Calculated properties

* CaPd2As2 (space group I4/mmm), (100) surface, 4.3 Å film: DFT (r2SCAN) work function Φ 4.18 eV
* (1 0 1) dimanganese boride surface (space group I4/mcm), 4.8 Å film: BLYP (remark: doubtful) work function Φ 4.01 eV
* (11-20) NbTiN2 surface (space group P-6m2), 7.3 Å film: DFT (r2SCAN) work function Φ 4.06 eV
* (0 1 0) Hf4CN surface (space group Cmmm), 7.6 Å film: DFT (LDA) work function Φ 3.00 eV
* (11-20) SnSi2CGe2 surface (space group P3m1), 7.5 Å film: DFT (LDA) (remark: doubtful) work function Φ 4.81 eV
* (1 1 0) TiZrN2 surface (space group P4/mmm), 8.9 Å film: DFT-PBEsol work function Φ 2.40 eV
* (0 1 0) NbHfN2 surface (space group C2/m), 4.6 Å film: DFT (r2SCAN) work function Φ 3.97 eV
* B2 RuAl (space group Pm-3m), (110) surface, 6.3 Å film: DFT-PBE work function Φ 4.88 eV
* HfTiS2Se2 (space group Pm), sheet, 1 layer: PBE+D3(BJ) work function Φ 5.37 eV
* CuSnO2 (space group P4mm), nanosheet, 3 layers: DFT (LDA) (remark: doubtful) work function Φ 4.88 eV
* TiS2 (space group P-3m1), sheet, 4 layers: DFT (r2SCAN) work function Φ 5.92 eV
* (1 1 0) Ru2NbTa surface (space group P4/mmm), 6.4 Å film: DFT (r2SCAN) work function Φ 4.64 eV